Calculated properties

* Mn3Ni5 in Cmmm, -2% uniaxial strain along [010]: r2SCAN meta-GGA magnetic moment 1.77 μ_B/atom
* lanthanum europium manganese oxide LaEuMn<sub>2</sub>O<sub>6</sub> in P4/mmm, No. 123: DFT (PBEsol) magnetic moment 1.34 μ_B/atom
* barium iridium oxide Ba<sub>2</sub>IrO<sub>4</sub> in P4/mmm, No. 123: DFT (PBEsol) magnetic moment 0.00 μ_B/atom
* Sr-Co-Cu-Zn compound SrCoCuZn in R3m, No. 160: optB88-vdW magnetic moment 0.10 μ_B/atom
* gadolinium cobalt aluminum germanide Gd<sub>2</sub>CoAl<sub>4</sub>Ge<sub>2</sub> in I4/mmm, No. 139: N12 magnetic moment 1.52 μ_B/atom
* V2MoSe2Te4 in P3m1, on the lattice of Nb2MoSe2Te4: r2SCAN+rVV10 magnetic moment 0.22 μ_B/atom
* Fe2InSi in P4/mmm: vdW-DF2 magnetic moment 0.38 μ_B/atom
* strontium vanadium fluoride SrVF<sub>6</sub> in C2/m, No. 12, lattice fixed to that of SrMoF<sub>6</sub>: HSE06 hybrid DFT magnetic moment 0.12 μ_B/atom
* Co-Ni-Pt-Al compound Co<sub>2</sub>Ni<sub>3</sub>Pt<sub>3</sub>Al<sub>4</sub> in Pm, No. 6, at 5 GPa: v2-sregTM magnetic moment 0.27 μ_B/atom
* La-Co compound LaCo in P6<sub>3</sub>/mmc, No. 194, (0001) biaxial strain, ε = -1%: PBEsol+SOC (remark: doubtful) magnetic moment 0.25 μ_B/atom
* Mn-Fe-Pt-Pd compound MnFe<sub>2</sub>Pt<sub>2</sub>Pd<sub>5</sub> in P4/mmm, No. 123: r2SCAN meta-GGA magnetic moment 1.24 μ_B/atom
* Mo<sub>6</sub>MnFeAl<sub>4</sub>C<sub>4</sub> in Cm, No. 8, under uniaxial strain of +2.4% in the [010] direction, other dimensions fixed: r2SCAN meta-GGA magnetic moment 0.18 μ_B/atom
* lithium iron carbide LiFe<sub>3</sub>C in Pm-3m, No. 221: AM05 magnetic moment 1.01 μ_B/atom
* hafnium tantalum molybdenum oxide HfTaMo<sub>2</sub>O<sub>8</sub> in C2/m, No. 12: r2SCAN meta-GGA magnetic moment 0.42 μ_B/atom
* Ru5CoNi2 in I4/mmm, at 16 GPa: optB88-vdW magnetic moment 0.20 μ_B/atom
* Dy-Hg-Pb compound DyHgPb in F-43m, No. 216: HSE06 hybrid DFT (remark: doubtful: the cells may be in different spin or electronic states, so their differences needn't come from the stated change) magnetic moment 1.39 μ_B/atom
* CoFeAs in F-43m: r2SCAN+SOC (remark: doubtful) magnetic moment 1.07 μ_B/atom
* Pu in I4/mmm, No. 139: AM05 magnetic moment 0.00 μ_B/atom
* NdMgPO in R-3m, No. 166, under biaxial strain of +1.6% in the (11-20) plane, other dimensions fixed: DFT (PBEsol) magnetic moment 0.75 μ_B/atom
* Mn-Co-Pd-Ni compound MnCoPd<sub>2</sub>Ni<sub>2</sub> in P2/m, No. 10, under uniaxial strain of +1.5% in the [010] direction, other dimensions fixed: r2SCAN meta-GGA magnetic moment 1.31 μ_B/atom
* Y-Ir-Co compound Y<sub>2</sub>Ir<sub>2</sub>Co in Immm, No. 71, at 5 GPa: N12 magnetic moment 0.18 μ_B/atom
* Cu-Co-Ni compound CuCo<sub>2</sub>Ni in I-4m2, No. 119: rMS-RPBEl magnetic moment 1.07 μ_B/atom
* neptunium nitride NpN in Fm-3m, No. 225: DFT-LDA magnetic moment 1.28 μ_B/atom; vs experimental value: saturation moment per atom = 0.7 μB (NaCl type, extrapolated to 0 K)
* iron tantalum niobium oxide FeTaNbO<sub>6</sub> in Cm, No. 8, UUD spin structure: DFT-LDA magnetic moment 0.15 μ_B/atom